DFT results

DFT-r2SCAN predicts that GeHfO3 [R3m, rhombohedral] has a theoretical smallest valence-to-conduction band gap at the same k-point of 4.083 eV. PET-MAD-S 1.6 (machine-learned potential) predicts that K2NaH2F [Cm] (+1.2% biaxial strain in the (001) plane) has a volume per atom of 18.7 Å³ per atom. DFT-PBEsol gives the chromium phosphide CrP [Cmcm, orthorhombic] a mean density of states in a window of roughly ±0.2 eV centred on EF of 0.952 states/eV per atom and an average band velocity magnitude at EF of 2.438 10⁵ m/s. HISS+SOC gives the barium copper nickel germanide Ba2CuNiGe6 [Amm2, orthorhombic] a mean density of states in a window of roughly ±0.2 eV centred on EF of 0.261 states/eV per atom. Stillinger-Weber (force field) predicts that CdS3TeZn3 [P3m1, trigonal] has a G_Hill of 37.73 GPa, an E_VRH of 99.63 GPa, a C11 of 165.6 GPa, a C12 of 76.25 GPa, a C13 of 57.19 GPa and a C33 of 129.5 GPa. PET-OMAD-S (machine-learned potential) predicts that O4SiTi [I-4m2, tetragonal] has a G_Hill of 24.22 GPa, an E_VRH of 67.78 GPa, a maximum zone-centre phonon frequency ω_max of the modelled cell of 1127 1/cm, a Poisson's ratio (Voigt–Reuss–Hill average) of 0.399, a polycrystalline P-wave velocity of 8.760 km/s and a transverse elastic wave velocity in the polycrystal of 3.585 km/s. DFT-PBEsol gives AlAgCu2 intermetallic [P4mm, tetragonal] a C13 of 128.8 GPa, a C33 of 138.3 GPa, a C44 of 82.28 GPa, a direction-averaged Drude plasma frequency of 8.156 eV, an unscreened plasma energy in the basal plane of 8.189 eV and a ħω_p,c of 8.091 eV. DFT-r2SCAN gives the tin silicide Sn3Si7 [R3m, rhombohedral] an E_form of 0.14 eV atom⁻¹. GW (G0W0 from r2SCAN) predicts that S3Se3Sn2Zr [P3m1, trigonal] (on the lattice of ZrPt2S3Se3) has a theoretical energy gap of 0.64 eV. DFT-r2SCAN predicts that Cs2GeHgSe4 [I-42m, tetragonal] (-2.4% uniaxial strain along [110]) has a static k value of 9.6. DFT-PBEsol predicts that the magnesium lead oxide Mg2PbO4 [Fd-3m, cubic] has a lowest zone-centre optic mode frequency (negative when imaginary) of 103.9 1/cm. MACE-MPA-0 (machine-learned potential) gives Y2C electride [R-3m] an E_form of -0.34 eV atom⁻¹. DFT-r2SCAN gives BaCaNi intermetallic [P2_1/m, monoclinic] a lowest zone-centre optic mode frequency (negative when imaginary) of 45.76 1/cm. PET-OMAD-S (machine-learned potential) gives the tantalum niobium vanadium nitride Ta2Nb2VN5 [P3m1, trigonal] (remark: without LO-TO splitting) an ω_max(Γ) of 624 1/cm. DFT-r2SCAN predicts that RbKInF5 [Pmmm] has an E_form of -2.91 eV atom⁻¹. DFT-r2SCAN predicts that CdGa4Sb4Te [R3m, rhombohedral] has an electron effective mass m* of 0.02 m0. DFT-PBEsol predicts that the magnesium yttrium selenide MgY4Se7 [Cm, monoclinic] (+2% uniaxial strain along [010]) (remark: without LO-TO splitting) has an ω_max(Γ) of 250 1/cm. DFT-HSE06 predicts that RuRh3Sn8 intermetallic [P422, tetragonal] has a mean density of states in a window of roughly ±0.4 eV centred on EF of 0.295 states/eV per atom and a maximum zone-centre phonon frequency ω_max of the modelled cell of 250.6 1/cm. GAM predicts that the nickel silicide NiSi [I4_1/amd, tetragonal] has a mean density of states in a window of roughly ±0.2 eV centred on EF of 0.480 states/eV per atom and an average band velocity magnitude at EF of 4.397 10⁵ m/s. r2SCAN+D3(BJ) predicts that CaKO4RbSn [P2/m, monoclinic] has a volume per atom of 15.1 Å³ per atom. DFT-r2SCAN predicts that AlAsIn3N3 [Cm, monoclinic] has a theoretical energy gap of 0.24 eV. PET-OMAD-S (machine-learned potential) gives the cesium nitride CsN3 [R-3m, rhombohedral] an E_form of -0.26 eV atom⁻¹. Experiment gives CsN3 (I4/mcm) a formation enthalpy of -9.92 kJ/mol. DFT-r2SCAN predicts that the mercury zinc sulfide Hg2Zn3S5 [R3m, rhombohedral] (remark: doubtful) has an orientation-averaged phonon thermal conductivity at 300 K of 1.136 W/m-K and a lattice thermal conductivity in the c direction at 300 K of 0.322 W/m-K. DFT-r2SCAN predicts that NbRuIr intermetallic [P6_3/mmc, hexagonal] has a mean density of states in a window of roughly ±0.2 eV centred on EF of 0.560 states/eV per atom, a direction-averaged Drude plasma frequency of 4.270 eV, an unscreened plasma energy in the basal plane of 4.084 eV, a ħω_p,c of 4.619 eV, a ⟨ρλ⟩ (orientational average) of 13.95 10⁻¹⁶ Ω m² and an in-plane ρλ product of 14.87 10⁻¹⁶ Ω m². PET-OMAD-S (machine-learned potential) gives the cadmium magnesium sulfide CdMg2S3 [Cc, monoclinic] an E_form of -1.16 eV atom⁻¹. DFT-HSE06 gives BaLa2Au intermetallic [P4mm, tetragonal] (remark: without LO-TO splitting) an ω_max(Γ) of 108 1/cm. DFT-HSE06 predicts that Al3AsSb2 [P3m1, trigonal] (at 1 GPa) has a theoretical energy gap of 1.15 eV. PET-OMat-S (machine-learned potential) gives Pt2Ag5 [C2/m] an E_form of 0.00 eV atom⁻¹. DFT-HSE06 predicts that SrPtSi3 [I4mm] has a compression modulus of 108 GPa. DFT-HSE06 gives Cd3Se2Te3Zn2 [R3m, rhombohedral] (-0.75% biaxial strain in the (0001) plane) a theoretical energy gap of 1.18 eV. DFT-HSE06 predicts that the magnesium cadmium mercury sulfide Mg2CdHg4S7 [R3m, rhombohedral] has a volume per atom of 24.9 Å³ per atom. rev-vdW-DF2 predicts that CSi [Cmmm, orthorhombic] (+1.6% biaxial strain in the (001) plane) has a strain energy Es of 6.017 meV atom⁻¹ and an average in-plane stress (σxx + σyy)/2 (tensile > 0) of 4.096 GPa.